one Fe atom on free-standing monolayer h-BN with a Stone-Wales defect, where it lands from above
functional: r²SCAN+rVV10
remark: the atom heals the defect
Bader charge of Fe: 0.84 e
Hirshfeld moment of Fe: 2.04 μB
net spin moment: 2 μB
shortest Fe-N distance: 1.77 Å